DFT (LDA) run on ordered Mg0.5Zn0.5Se (space group P3m1), P3m1 ordering, 25% unlike pairs finished: E_rel (reference: P3m1 ordering, 38% unlike pairs) = -2.018 meV atom⁻¹